Computed values

TeO2 [P-1]
functional: r2SCAN+rVV10
electron mass within layers: 0.63 m_e
electron density of states mass: 1.3 m_e
effective density of conduction states at 300 K: 3.8e+19 per cm³
distance to the next conduction band: 0.16 eV
hole mass: 2.7 m_e
hole mass within layers: 2.2 m_e

CePb2KBr8 [P2/m]
functional: r2SCAN+U
site moments (Ce): 1.01 μB

C18H32CdN6O8 [C2]
functional: r2SCAN+rVV10
hole mass (along b): 8.2 m_e
hole mass (at 8° from c): 8.2 m_e

RuPuAgO6 [C2/c]
functional: r2SCAN+U
net magnetic moment: 0.0 μB/atom

Ca2AuGe3 [Fmmm]
functional: r2SCAN meta-GGA
electrons per atom (filled shells, Au 5d): 9.7
band centre from the Fermi level (filled shells, Au 5d): -5.53 eV
electrons per atom (filled shells, Ge 4s): 1.4
band centre from the Fermi level (filled shells, Ge 4s): -9.30 eV
electrons per atom (filled shells, Ge 4p): 3.4
band centre from the Fermi level (filled shells, Ge 4p): -3.31 eV

Bi2PdNi [P-3m1]
functional: r2SCAN meta-GGA
mean Bader charge (Ni): -0.16 e
mean Bader charge (Pd): -0.43 e
mean Bader charge (Bi): 0.30 e

MoLa2N4 [P21/c]
functional: r2SCAN meta-GGA
gap slope with pressure: -1.6 meV/GPa
calculated gap slope with log volume: 0.20 eV
calculated least direct gap slope with log volume: 0.20 eV
hydrostatic bulk modulus: 122 GPa

Ba2AgIn2 [C2/m]
functional: r2SCAN meta-GGA
plasma frequency: 2.09 eV
rms Fermi velocity: 2.74 ×10⁵ m/s
resistivity times mean free path: 34.3 ×10⁻¹⁶ Ω m²
lowest plasma frequency: 1.90 eV
highest plasma frequency: 2.31 eV
resistivity times mean free path along best axis: 27.6 ×10⁻¹⁶ Ω m²

C10H5BrO3 [P-1]
functional: r2SCAN+rVV10
bulk over shear modulus: 2.83
longitudinal sound speed: 3.29 km/s
transverse sound speed: 1.62 km/s
mean sound speed: 1.81 km/s
Debye temperature: 245 K
minimum lattice thermal conductivity: 0.75 W/(m K)

Cu2Ti3Sc [P4mm]
functional: r2SCAN meta-GGA
electrons per atom (filled shells, Sc 3d): 2.0
band centre from the Fermi level (filled shells, Sc 3d): -1.25 eV
electrons per atom (filled shells, Ti 3d): 3.0
band centre from the Fermi level (filled shells, Ti 3d): -1.31 eV
electrons per atom (filled shells, Cu 3d): 9.7
band centre from the Fermi level (filled shells, Cu 3d): -3.45 eV

Ga5Ni3Ba2 [Ibam]
functional: r2SCAN meta-GGA
permittivity at 633 nm (ε1): -4.5
permittivity at 633 nm (ε2): 14

MgAuZn2 [I-4m2]
functional: r2SCAN meta-GGA
width of hyperbolic range: 0.00 eV
mean interband ε2 from 800 to 2500 nm: 65

Mg5Au4Ga [P4/mmm]
functional: r2SCAN meta-GGA
shear modulus: 30.5 GPa
Young's modulus: 81.5 GPa
Poisson ratio: 0.33
density: 9.18 g/cm³
hydrostatic bulk modulus: 81.8 GPa
universal anisotropy index: 2.6

C7H5CuN4S [P21/c]
functional: r2SCAN+rVV10
formation energy: 0.1 eV/atom

InZnPdRh [Pmmm]
functional: r2SCAN meta-GGA
resistivity times mean free path along worst axis: 23.0 ×10⁻¹⁶ Ω m²

Ba3Zn2Ga3 [C2/m]
functional: r2SCAN meta-GGA
states at the Fermi level: 0.52 per eV per atom

Ba3Zn9Al2 [Immm]
functional: r2SCAN meta-GGA
field gradient Vzz (Al): -0.60 ×10²¹ V/m²
field gradient's asymmetry (Al): 1
quadrupole coupling size (Al): 2.12 MHz
highest NQR line (Al): 0.562 MHz

Li2Fe2SiO6 [C222]
functional: r2SCAN+U shifted to the HSE06 gap
refractive index at 589 nm (along a): 1.72
refractive index at 589 nm (along b): 1.76
refractive index at 589 nm (along c): 1.72

ScCuPbSe3 [Cmcm]
functional: r2SCAN shifted to the HSE06 gap
refractive index at long wavelengths: 3.25
electronic permittivity: 10.5
refractive index at 589 nm: 3.89
birefringence at long wavelengths: 0.120
birefringence at 589 nm: 0.239
onset of direct absorption at 1 per μm: 1.97 eV

TiSrBaSe4 [P21/m]
functional: r2SCAN+rVV10 shifted to the HSE06 gap
refractive index at 589 nm (at 19° from c): 2.63
refractive index at 589 nm (at 37° from a): 2.67
refractive index at 589 nm (along b): 2.70

NiMg14CuO16 [P4/mmm]
functional: r2SCAN+U
gap slope with pressure: -6.5 meV/GPa
calculated gap slope with log volume: 1.10 eV
log moment slope with log volume: 0.07
hydrostatic bulk modulus: 170 GPa

TaHf3Y3N8 [R-3m]
functional: r2SCAN meta-GGA
states at Fermi level with spin-orbit coupling: 0.15 per eV per atom
cohesive energy with spin-orbit coupling: 6.91 eV/atom

perovskite-type Rh3HoB
functional: r2SCAN meta-GGA
reflectance (450 nm): 63 %
reflectance (550 nm): 53 %
reflectance (633 nm): 54 %
reflectance (650 nm): 54 %

ThCuKSeS2 [Cmcm]
functional: r2SCAN+rVV10
quadrupole coupling size (Cu): 6.48 MHz
highest NQR line (Cu): 3.41 MHz
field gradient Vzz (Th): -18.0 ×10²¹ V/m²
field gradient's asymmetry (Th): 0.77
quadrupole coupling size (Th): 1355 MHz
highest NQR line (Th): 372 MHz